Simulation summary

[DFT (r2SCAN)] monoclinic hafnium(IV) oxide, (Cu_i–Sn_Hf) defect complex, charge -1 (remark: such values missed their lab check, which had only other elements): initial-state chemical shift of the hafnium 4f binding energy for one atom 3.0 Å from the centre of the defect, referenced to the perfect lattice = -0.22 eV, initial-state chemical shift of the hafnium 4f binding energy for one atom 3.2 Å from the centre of the defect, referenced to the perfect lattice = -0.29 eV, initial-state chemical shift of the hafnium 4f binding energy for one atom 3.4 Å from the centre of the defect, referenced to the perfect lattice = -0.26 eV, initial-state chemical shift of the hafnium 4f binding energy for one atom 3.7 Å from the centre of the defect, referenced to the perfect lattice = 0.02 eV, initial-state chemical shift of the hafnium 4f binding energy for one atom 3.8 Å from the centre of the defect, referenced to the perfect lattice = -0.37 eV
[r2SCAN+rVV10 on r2SCAN geometries] a-SiO2 bearing 4.1 Si–CH3 groups per nm², one impact of a neutral 15 eV Ar atom, incident along the normal, on a line that passes 0.98 Å from H 1.2 Å above the top and 1.54 Å from H 1.4 Å above the top, slab at 0 K (remark: not checked against measurements; a longer run might end differently; one trajectory, not a mean; a learned potential made the glass; too near zero to tell its sign): ΔE_lasting = E(relaxed slab with Ar) + E(whatever left it, at rest) − E(untouched slab) − E(free Ar) = 0.03 eV